According to r²SCAN+rVV10, S (space group P3121) (no spin) has a mass density of 2.15 g cm⁻³ and an E_coh per atom of 3.03 eV per atom. In experiments on S (Fddd), the cohesive energy is 2.871 eV per atom (enthalpy of atomisation). In experiments on S (S8 molecular solid, Fddd), the density is 2.07 g/cm³ (298 K).
At the r²SCAN+rVV10 level, BrO6P2Pm (space group P21) shows a mass density of 4.12 g cm⁻³ and an energy above the convex hull of competing phases of 45 meV per atom.
According to DFT (r2SCAN), FMgPSr (space group P4/nmm) has a mass density of 3.39 g cm⁻³, an energy above the convex hull of competing phases of 22 meV per atom and an E_coh per atom of 4.23 eV per atom.
At the DFT (r2SCAN) level, As2CdGe (space group P-4m2) shows a mass density of 5.48 g cm⁻³, an energy above the convex hull of competing phases of 71 meV per atom, an E_coh per atom of 2.75 eV per atom and a density of states at the Fermi level of 0.09 per eV per atom. Experiment gives As2CdGe (I-42d) a density of 5.6 g/cm³ (crystalline state).
According to r²SCAN+rVV10, Bi2HfS5 (space group Pnma) (no spin) has a mass density of 7.26 g cm⁻³ and an E_coh per atom of 4.33 eV per atom.
According to DFT (r2SCAN), Cu3O6Y (space group C2/m) has a mass density of 4.85 g cm⁻³, an energy above the convex hull of competing phases of 145 meV per atom and an E_coh per atom of 4.61 eV per atom.
At the DFT (r2SCAN) level, GaTaO2 (space group Cmcm) shows a mass density of 7.00 g cm⁻³, an energy above the convex hull of competing phases of 319 meV per atom, an E_coh per atom of 6.00 eV per atom and a density of states at the Fermi level of 0.17 per eV per atom.
According to r²SCAN+rVV10, AuCuO4Se (space group Imma) has a mass density of 7.89 g cm⁻³, an energy above the convex hull of competing phases of 224 meV per atom, an E_coh per atom of 3.56 eV per atom and a density of states at the Fermi level of 0.06 per eV per atom.